Computed values

At the DFT (r2SCAN) level, a free-standing [110] nanowire (d = 0.48 nm) of Ag (space group Fm-3m, No. 225) (3 atoms per unit cell, T = 300 K, transport along the wire axis) (remark: not checked against measurements; another spin state competes) shows a ballistic conductance of 3.00 G₀, a ballistic conductance per cross-sectional area of 1.30 ×10¹⁵ S/m², a ratio to the bulk's ballistic conductance per area of 1.43 and a ratio to the bulk's conductivity (at the same constant relaxation time) of 1.10.

According to PBEsol on rescaled r2SCAN geometries, a free-standing [110] nanowire (d = 0.95 nm) of intermetallic PtAl (space group P213, No. 198) (34 atoms per unit cell, composition Al17Pt17, T = 300 K, transport along the wire axis) (remark: not checked against measurements; partly reconstructed from the ideal cut; very sensitive to the Fermi level) has a ballistic conductance (Fermi level shifted by -0.2 eV) of 2.36 G₀, a ballistic conductance (Fermi level shifted by -0.1 eV) of 2.05 G₀, a ballistic conductance (Fermi level shifted by +0.1 eV) of 2.30 G₀ and a ballistic conductance (Fermi level shifted by +0.2 eV) of 1.88 G₀.

At the PBEsol on rescaled r2SCAN geometries level, a free-standing [110] nanowire (d = 1.04 nm) of Au (space group Fm-3m, No. 225) (14 atoms per unit cell, T = 300 K, transport along the wire axis) (remark: not checked against measurements) shows a ballistic conductance (Fermi level shifted by -0.2 eV) of 10.2 G₀, a ballistic conductance (Fermi level shifted by -0.1 eV) of 11.0 G₀, a ballistic conductance (Fermi level shifted by +0.1 eV) of 11.5 G₀ and a ballistic conductance (Fermi level shifted by +0.2 eV) of 11.6 G₀.

At the DFT (r2SCAN) level, a free-standing [110] nanowire (d = 1.65 nm) of tungsten silicide WSi2 (space group I4/mmm, No. 139) (72 atoms per unit cell, composition W24Si48, T = 300 K, transport along the wire axis) (remark: not checked against measurements; magnetic here, unlike the bulk, perhaps spuriously; functionals differ widely on its moments; its moments gain little, and may vanish with more k-points; the k-mesh may miscount a channel) shows a ballistic conductance (Fermi level shifted by -0.2 eV) of 6.29 G₀, a ballistic conductance (Fermi level shifted by -0.1 eV) of 4.75 G₀, a ballistic conductance (Fermi level shifted by +0.1 eV) of 4.89 G₀ and a ballistic conductance (Fermi level shifted by +0.2 eV) of 5.67 G₀.

According to RPBE on rescaled r2SCAN geometries, a free-standing 1.34 nm diameter [110] nanowire of Nb (space group Im-3m) (36 atoms per repeat, 300 K, current along the wire) (remark: not checked against measurements; functionals differ widely on its moments; the k-mesh may miscount a channel) has a ballistic conductance of 12.1 G₀, a ballistic conductance per cross-sectional area of 0.660 ×10¹⁵ S/m², a ratio to the bulk's ballistic conductance per area of 0.360, a ratio to the bulk's conductivity (at the same constant relaxation time) of 0.140 and a share of the ballistic conductance in the majority spin channel of 50 %.

According to RPBE on rescaled r2SCAN geometries, a free-standing [001] nanowire (d = 0.55 nm) of titanium silicide TiSi (space group Pnma, No. 62) (8 atoms per unit cell, composition Ti4Si4, T = 300 K, transport along the wire axis) (remark: not checked against measurements; very sensitive to the Fermi level) has a ballistic conductance (Fermi level shifted by -0.2 eV) of 0.503 G₀, a ballistic conductance (Fermi level shifted by -0.1 eV) of 0.624 G₀, a ballistic conductance (Fermi level shifted by +0.1 eV) of 1.48 G₀ and a ballistic conductance (Fermi level shifted by +0.2 eV) of 1.74 G₀.

At the PBEsol on rescaled r2SCAN geometries level, a free-standing [0001] nanowire (d = 0.46 nm) of Os (space group P63/mmc, No. 194) (5 atoms per unit cell, T = 300 K, transport along the wire axis) (remark: not checked against measurements; the relaxation wasn't fully converged; functionals differ widely on its moments) shows a ballistic conductance (Fermi level shifted by -0.2 eV) of 3.36 G₀, a ballistic conductance (Fermi level shifted by -0.1 eV) of 4.39 G₀, a ballistic conductance (Fermi level shifted by +0.1 eV) of 5.43 G₀ and a ballistic conductance (Fermi level shifted by +0.2 eV) of 5.29 G₀.

According to PBEsol on rescaled r2SCAN geometries, a free-standing [110] nanowire (d = 1.48 nm) of intermetallic CuAl2 (space group I4/mcm, No. 140) (102 atoms per unit cell, composition Al68Cu34, T = 300 K, transport along the wire axis) (remark: not checked against measurements; the k-mesh may miscount a channel) has a ballistic conductance of 11.2 G₀, a ballistic conductance per cross-sectional area of 0.500 ×10¹⁵ S/m², a ratio to the bulk's ballistic conductance per area of 0.557 and a ratio to the bulk's conductivity (at the same constant relaxation time) of 0.210.

According to DFT (r2SCAN), a free-standing [100] nanowire (d = 0.62 nm) of niobium arsenide NbAs (space group I41md, No. 109) (6 atoms per unit cell, composition Nb3As3, T = 300 K, transport along the wire axis) (remark: not checked against measurements) has a ballistic conductance (Fermi level shifted by -0.2 eV) of 4.99 G₀, a ballistic conductance (Fermi level shifted by -0.1 eV) of 5.00 G₀, a ballistic conductance (Fermi level shifted by +0.1 eV) of 4.97 G₀ and a ballistic conductance (Fermi level shifted by +0.2 eV) of 4.67 G₀.

At the RPBE on rescaled r2SCAN geometries level, a free-standing 0.57 nm diameter [100] nanowire of RuSi (space group Pm-3m) (6 atoms per repeat, as Ru3Si3, 300 K, current along the wire) (remark: not checked against measurements) shows a ballistic conductance (Fermi level shifted by -0.2 eV) of 1.52 G₀, a ballistic conductance (Fermi level shifted by -0.1 eV) of 1.77 G₀, a ballistic conductance (Fermi level shifted by +0.1 eV) of 3.08 G₀ and a ballistic conductance (Fermi level shifted by +0.2 eV) of 4.28 G₀.

At the DFT (r2SCAN) level, a free-standing [100] nanowire (d = 1.65 nm) of molybdenum silicide MoSi2 (space group I4/mmm, No. 139) (51 atoms per unit cell, composition Mo17Si34, T = 300 K, transport along the wire axis) (remark: not checked against measurements; magnetic here, unlike the bulk, perhaps spuriously; functionals differ widely on its moments; its moments gain little, and may vanish with more k-points; another spin state competes; the k-mesh may miscount a channel) shows a ballistic conductance (Fermi level shifted by -0.2 eV) of 7.82 G₀, a ballistic conductance (Fermi level shifted by -0.1 eV) of 7.58 G₀, a ballistic conductance (Fermi level shifted by +0.1 eV) of 7.86 G₀ and a ballistic conductance (Fermi level shifted by +0.2 eV) of 8.59 G₀.

According to RPBE on rescaled r2SCAN geometries, a free-standing [100] nanowire (d = 1.23 nm) of Ir (space group Fm-3m, No. 225) (32 atoms per unit cell, T = 300 K, transport along the wire axis) (remark: not checked against measurements) has a ballistic conductance (Fermi level shifted by -0.2 eV) of 19.4 G₀, a ballistic conductance (Fermi level shifted by -0.1 eV) of 17.4 G₀, a ballistic conductance (Fermi level shifted by +0.1 eV) of 16.8 G₀ and a ballistic conductance (Fermi level shifted by +0.2 eV) of 16.7 G₀.

According to DFT (r2SCAN), a free-standing [111] nanowire (d = 1.07 nm) of intermetallic NiAl (space group Pm-3m, No. 221) (38 atoms per unit cell, composition Al19Ni19, T = 300 K, transport along the wire axis) (remark: not checked against measurements) has a ballistic conductance of 10.0 G₀, a ballistic conductance per cross-sectional area of 0.866 ×10¹⁵ S/m², a ratio to the bulk's ballistic conductance per area of 0.801 and a ratio to the bulk's conductivity (at the same constant relaxation time) of 0.653.

According to RPBE on rescaled r2SCAN geometries, a free-standing 0.98 nm diameter [110] nanowire of IrAl (space group Pm-3m) (24 atoms per repeat, as Al12Ir12, 300 K, current along the wire) (remark: not checked against measurements) has a ballistic conductance (Fermi level shifted by -0.2 eV) of 7.38 G₀, a ballistic conductance (Fermi level shifted by -0.1 eV) of 5.89 G₀, a ballistic conductance (Fermi level shifted by +0.1 eV) of 8.96 G₀ and a ballistic conductance (Fermi level shifted by +0.2 eV) of 6.91 G₀.

According to RPBE on rescaled r2SCAN geometries, a free-standing 0.44 nm diameter [110] nanowire of RhSi (space group P213) (8 atoms per repeat, as Rh4Si4, 300 K, current along the wire) (remark: not checked against measurements; partly reconstructed from the ideal cut) has a ballistic conductance (Fermi level shifted by -0.2 eV) of 1.09 G₀, a ballistic conductance (Fermi level shifted by -0.1 eV) of 1.26 G₀, a ballistic conductance (Fermi level shifted by +0.1 eV) of 1.00 G₀ and a ballistic conductance (Fermi level shifted by +0.2 eV) of 0.987 G₀.

According to RPBE on rescaled r2SCAN geometries, a free-standing [100] nanowire (d = 0.47 nm) of titanium silicide TiSi2 (space group Fddd, No. 70) (axes chosen so that a < b < c, 6-atom Ti2Si4 repeat unit, axial transport at 300 K) (remark: not checked against measurements; partly reconstructed from the ideal cut; another spin state competes; very sensitive to the Fermi level) has a ballistic conductance of 0.659 G₀, a ballistic conductance per cross-sectional area of 0.285 ×10¹⁵ S/m², a ratio to the bulk's ballistic conductance per area of 0.431, a ratio to the bulk's conductivity (at the same constant relaxation time) of 0.154 and a share of the ballistic conductance in the majority spin channel of 100 %.

According to RPBE on rescaled r2SCAN geometries, a free-standing [110] nanowire (d = 0.46 nm) of Al (space group Fm-3m, No. 225) (3 atoms per unit cell, T = 300 K, transport along the wire axis) (remark: not checked against measurements) has a ballistic conductance (Fermi level shifted by -0.2 eV) of 4.74 G₀, a ballistic conductance (Fermi level shifted by -0.1 eV) of 4.99 G₀, a ballistic conductance (Fermi level shifted by +0.1 eV) of 4.95 G₀ and a ballistic conductance (Fermi level shifted by +0.2 eV) of 3.91 G₀.

At the PBEsol on rescaled r2SCAN geometries level, a free-standing [100] nanowire (d = 0.48 nm) of intermetallic RuAl (space group Pm-3m, No. 221) (4 atoms per unit cell, composition Al2Ru2, T = 300 K, transport along the wire axis) (remark: not checked against measurements) shows a ballistic conductance (Fermi level shifted by -0.2 eV) of 4.97 G₀, a ballistic conductance (Fermi level shifted by -0.1 eV) of 4.16 G₀, a ballistic conductance (Fermi level shifted by +0.1 eV) of 3.20 G₀ and a ballistic conductance (Fermi level shifted by +0.2 eV) of 3.01 G₀.

According to PBEsol on rescaled r2SCAN geometries, a free-standing [110] nanowire (d = 1.83 nm) of intermetallic RhAl (space group Pm-3m, No. 221) (84 atoms per unit cell, composition Al42Rh42, T = 300 K, transport along the wire axis) (remark: not checked against measurements; the k-mesh may miscount a channel) has a ballistic conductance (Fermi level shifted by -0.2 eV) of 9.47 G₀, a ballistic conductance (Fermi level shifted by -0.1 eV) of 9.06 G₀, a ballistic conductance (Fermi level shifted by +0.1 eV) of 12.0 G₀ and a ballistic conductance (Fermi level shifted by +0.2 eV) of 12.7 G₀.

According to DFT (r2SCAN), a free-standing [10-10] nanowire (d = 0.86 nm) of Ru (space group P63/mmc, No. 194) (20 atoms per unit cell, T = 300 K, transport along the wire axis) (remark: not checked against measurements; magnetic here, unlike the bulk, perhaps spuriously; functionals differ widely on its moments; a lower magnetic state may have been missed) has a ballistic conductance of 4.75 G₀, a ballistic conductance per cross-sectional area of 0.637 ×10¹⁵ S/m², a ratio to the bulk's ballistic conductance per area of 0.453, a ratio to the bulk's conductivity (at the same constant relaxation time) of 0.179 and a share of the ballistic conductance in the majority spin channel of 57 %.

At the PBEsol on rescaled r2SCAN geometries level, a free-standing 0.8 nm diameter [110] nanowire of W (space group Im-3m) (14 atoms per repeat, 300 K, current along the wire) (remark: not checked against measurements; functionals differ widely on its moments; the k-mesh may miscount a channel) shows a ballistic conductance (Fermi level shifted by -0.2 eV) of 8.39 G₀, a ballistic conductance (Fermi level shifted by -0.1 eV) of 7.41 G₀, a ballistic conductance (Fermi level shifted by +0.1 eV) of 5.23 G₀ and a ballistic conductance (Fermi level shifted by +0.2 eV) of 6.43 G₀.

According to DFT (r2SCAN), a free-standing [100] nanowire (d = 1.64 nm) of tantalum arsenide TaAs (space group I41md, No. 109) (42 atoms per unit cell, composition Ta21As21, T = 300 K, transport along the wire axis) (remark: not checked against measurements; partly reconstructed from the ideal cut; magnetic here, unlike the bulk, perhaps spuriously; functionals differ widely on its moments; its moments gain little, and may vanish with more k-points; the k-mesh may miscount a channel) has a ballistic conductance (Fermi level shifted by -0.2 eV) of 4.06 G₀, a ballistic conductance (Fermi level shifted by -0.1 eV) of 3.30 G₀, a ballistic conductance (Fermi level shifted by +0.1 eV) of 4.63 G₀ and a ballistic conductance (Fermi level shifted by +0.2 eV) of 5.31 G₀.

According to RPBE on rescaled r2SCAN geometries, a free-standing 1.27 nm diameter [111] nanowire of Cu (space group Fm-3m) (69 atoms per repeat, 300 K, current along the wire) (remark: not checked against measurements) has a ballistic conductance of 11.3 G₀, a ballistic conductance per cross-sectional area of 0.650 ×10¹⁵ S/m², a ratio to the bulk's ballistic conductance per area of 0.610 and a ratio to the bulk's conductivity (at the same constant relaxation time) of 0.325.

At the DFT (PBEsol) level, a free-standing [100] nanowire (d = 1.25 nm) of Pt (space group Fm-3m, No. 225) (32 atoms per unit cell, T = 300 K, transport along the wire axis) (remark: not checked against measurements) shows a ballistic conductance (Fermi level shifted by -0.2 eV) of 15.1 G₀, a ballistic conductance (Fermi level shifted by -0.1 eV) of 17.3 G₀, a ballistic conductance (Fermi level shifted by +0.1 eV) of 19.3 G₀ and a ballistic conductance (Fermi level shifted by +0.2 eV) of 14.9 G₀.